DFT results

BeZnSe2 (Pna21) | mBJ | calculated band gap 3.84 eV
Pb5SnS5Te (P3m1) | rMS-RPBEl (remark: doubtful: it includes the strain energy of another functional's geometry) | heat of formation -0.33 eV/atom